Calculated properties

With DFT (r2SCAN), we obtain for La2PtSi6 (space group Amm2) a density of states within about 0.2 eV of the Fermi energy of 0.324 states/eV per atom.
Calculations on NbTaAl2O8 (space group Cm) with WC yield a conduction-band effective mass of 1.43 m_e.